First-principles data

[scalar-relativistic LDA] pair of neutral C and Ir atoms in vacuum, lowest-energy state found, with respect to the isolated atoms (remark: not checked against measurements): interaction energy (0.2 Å apart) = 7281.0 eV, interaction energy (0.25 Å apart) = 4461.9 eV, interaction energy (0.3 Å apart) = 2913.3 eV, interaction energy (0.35 Å apart) = 1961.8 eV, interaction energy (0.4 Å apart) = 1356.0 eV, interaction energy (0.45 Å apart) = 963.4 eV
[scalar-relativistic ωB97M-V] pair of neutral Kr and Ba atoms in vacuum, lowest-energy state found, with respect to the isolated atoms (remark: not checked against measurements): interaction energy (3.75 Å apart) = 0.079 eV, interaction energy (4 Å apart) = 0.038 eV
[scalar-relativistic LDA] pair of neutral Lu and Os atoms in vacuum, lowest-energy state found, with respect to the isolated atoms (remark: not checked against measurements): interaction energy (1 Å apart) = 255.2 eV
[scalar-relativistic ωB97M-V] an isolated pair of neutral Mg and Sc atoms, lowest electronic state found, relative to the separate atoms (remark: not checked against measurements): interaction energy (2.8 Å apart) = 0.412 eV
[scalar-relativistic r2SCAN] pair of neutral He and Rb atoms in vacuum, lowest-energy state found, with respect to the isolated atoms (remark: not checked against measurements): interaction energy (1.3 Å apart) = 9.664 eV, interaction energy (1.4 Å apart) = 6.914 eV, interaction energy (1.5 Å apart) = 4.919 eV, interaction energy (1.6 Å apart) = 3.486 eV, interaction energy (1.8 Å apart) = 1.746 eV, interaction energy (2 Å apart) = 0.891 eV
[scalar-relativistic PBE0] pair of neutral He and Tl atoms in vacuum, lowest-energy state found, with respect to the isolated atoms (remark: not checked against measurements): interaction energy (0.1 Å apart) = 9837.4 eV, interaction energy (0.125 Å apart) = 6695.7 eV, interaction energy (0.15 Å apart) = 4759.9 eV, interaction energy (0.2 Å apart) = 2645.7 eV, interaction energy (0.25 Å apart) = 1634.2 eV, interaction energy (0.3 Å apart) = 1084.9 eV
[scalar-relativistic r2SCAN] an isolated pair of neutral Se and Cd atoms, lowest electronic state found, relative to the separate atoms (remark: not checked against measurements): interaction energy (2.2 Å apart) = -0.874 eV, interaction energy (2.4 Å apart) = -1.011 eV
[scalar-relativistic r2SCAN] pair of neutral F and As atoms in vacuum, lowest-energy state found, with respect to the isolated atoms (remark: not checked against measurements): interaction energy (1 Å apart) = 37.51 eV, interaction energy (1.1 Å apart) = 19.00 eV, interaction energy (1.2 Å apart) = 8.287 eV, interaction energy (1.3 Å apart) = 2.162 eV, interaction energy (1.4 Å apart) = -1.265 eV, interaction energy (1.5 Å apart) = -3.097 eV